Crystal  Space group  Theory  Remark  Result
FeGe8As7Te20  Cm  r2SCAN+rVV10  -  largest atomic moment 2.09 μB; magnetisation 0.01 T
Ni2Mn  Immm  DFT (r2SCAN)  -  largest atomic moment 3.50 μB; magnetisation 0.00 T; size of the spin polarisation at Fermi level 0.00 %
IrCr3N  Pm-3m  DFT (r2SCAN)  -  largest atomic moment 2.15 μB; magnetisation 0.34 T; size of the spin polarisation at Fermi level 8 %; lead of parallel spins over the best other order -287 meV per magnetic atom
Ta16FeZn7N32  P1  DFT (r2SCAN)  the magnetic order is undecided  largest atomic moment 3.45 μB; magnetisation 0.07 T; lead of parallel spins over the best other order -1 meV per magnetic atom
CuSi23O48  P1  r2SCAN0  the magnetic order is undecided  largest atomic moment 1.08 μB; magnetisation 0.02 T
MoTa4S10  Cmcm  r2SCAN+rVV10  the magnetic order is undecided  largest atomic moment 0.33 μB; magnetisation 0.08 T; size of the spin polarisation at Fermi level 46 %; lead of parallel spins over the best other order 0.0 meV per magnetic atom
triple perovskite Ir2Ba3NaO9  P6_3/mmc  DFT (r2SCAN)  the magnetic order is undecided  largest atomic moment 0.95 μB; magnetisation 0.00 T
MoTi2Pb27O33  P1  r2SCAN+rVV10  the magnetic order is undecided  largest atomic moment 0.39 μB; magnetisation 0.01 T; size of the spin polarisation at Fermi level 12 %; lead of parallel spins over the best other order -1 meV per magnetic atom